Task: estimate the HSE06 result for monoclinic Sc$_2$InAlGaN$_5$ [Cm, no. 8] (remark: doubtful: it includes the strain energy of another functional's geometry).
Answer: energy of mixing from Sc2InAl2N5 and Sc2InGa2N5 in the C2/m structure 1.778 meV/atom